DFT results

| Crystal | Space group | System | Theory | Remark | Result | lab value |
|---|---|---|---|---|---|---|
| PtSb2 | P-3m1 | - | LAK | - | computed band gap Eg 0.0 eV | PtSb2 (pyrite, Pa-3): band gap 0.11 eV (little temperature dependence up to room temperature) |
| BaY2MnO5 | Immm | - | r2SCAN meta-GGA | - | net spin moment 0.5 μB per atom | - |
| rhombohedral AgCoO2 | R-3m | - | r2SCAN meta-GGA | - | lowest zone-center optical phonon frequency (negative if imaginary) 87.64 cm^-1 | - |
| tetragonal Mg2PdAg | P4/mmm | +2.4% biaxial strain in the (110) plane | DFT (PBE) | - | mean atomic volume 18 Å³ per atom | - |
| anatase HfO2 | - | - | DFT-LDA | doubtful: it includes the strain energy of another functional's geometry | structural energy difference relative to the Pca21 form 70.88 meV/atom | - |
| trigonal TiWTaC3 | P3m1 | - | DFT (PBEsol) | - | lattice constant a 3.085 Å; unit cell dimension c 7.552 Å; D_calc 11.97 g/cm3; average distance from each atom to its closest neighbor 2.173 Å | - |
| orthorhombic Mg3Cd3Cu2O8 | Pmm2 | - | SevenNet-l3i5 (machine-learned potential) | - | lowest zone-center optical phonon frequency (negative if imaginary) 57.35 cm^-1 | - |
| tetragonal Pb2SnTiO6 | P4/mmm | - | DFT (PBE) | doubtful | CBM effective mass 0.75 m_e | - |
| tetragonal BaPbSr2Hf4O12 | I4/mmm | at 10 GPa | SCAN | - | computed minimum vertical band gap 4.146 eV | - |
| InSe | - | sheet, -0.75% biaxial strain in its plane | TPSS | - | E_vac − E_CBM 4.3 eV | - |
| WZrSe4 | P3m1 | - | vdW-DF-C09 | - | formation energy from the elements -0.8 eV per atom | - |
| tetragonal TiGe | I-4m2 | - | r²SCAN+SOC | - | average DOS within approximately ±0.2 eV of the Fermi level 0.298 states/eV per atom | - |
| rutile GeO2 | P42/mnm | at 2.5 GPa | r2SCAN meta-GGA | - | computed band gap Eg 2.3 eV | GeO2 (rutile, P42/mnm) at ambient pressure: optical gap 5.35 eV (direct-allowed transition) |
| FeSi-type RuSi | P2_13 | - | DFT (PBEsol) | without LO-TO splitting | highest-frequency Γ mode without LO–TO splitting 447 cm^-1 | - |
| Pd5CuSn6 | P-3m1 | - | DFT (PBE) | - | formation energy from the elements -0.4 eV per atom | - |
| tetragonal SnPb4SSe4 | I4mm | - | r²SCAN+rVV10 | doubtful: it includes the strain energy of another functional's geometry | formation energy from the elements -0.6 eV per atom | - |